Simulation summary

* monoclinic HfO2 in P21/c, Ba on Hf's site next to Sc on Hf's site: HSE06 (remark: the host may rearrange around Ba_Hf–Sc_Hf(-1); the host may rearrange around Ba_Hf(0)) binding energy of the complex (positive = bound) for (Ba_{Hf}–Sc_{Hf})′ formed from Ba_{Hf}^{×} + Sc_{Hf}′ 0.86 eV
* m-zirconium oxide, La-La pair (LaZr–LaZr): HSE06 binding energy of the complex (positive = bound) for (La_{Zr}–La_{Zr})′′ formed from La_{Zr}′ + La_{Zr}′ -0.05 eV